Calculated properties

| Compound | Space group | Case | Theory | Result |
|---|---|---|---|---|
| Ir2CuZn5 | I4/mmm, No. 139 | - | GGA-PBEsol | volume 13.1 Å³ per atom |
| CuScSnSe4 | Imma, No. 74 | - | GGA-PBEsol | heat of formation -0.78 eV atom⁻¹ |
| Pd7Pb | Fm-3m, No. 225 | - | EAM (force field) | K_0 140 GPa |
| MnCu4ZnAlGa | P4/mmm | on the lattice of MnCu4ZnInGa | LDA | DOS near E_F (about ±0.2 eV) 0.377 states/eV per atom; electron spin polarization in an energy window around E_F -19.30 %; highest spin magnetic moment among all atomic sites 3.178 Bohr magnetons |
| Al2NP | Pmma | - | MN12-SX | calculated smallest direct gap 1.378 eV |
| AuSnBi | P-43m, No. 215 | - | LAK | volume 29.7 Å³ per atom |
| Sr2Cd3ZnGa4 | P-4m2, No. 115 | - | GGA-PBEsol | volume 22.3 Å³ per atom |
| C4H10Se | P21 | - | optB88-vdW | hole effective mass (harmonic mean over directions) 4.973 mₑ |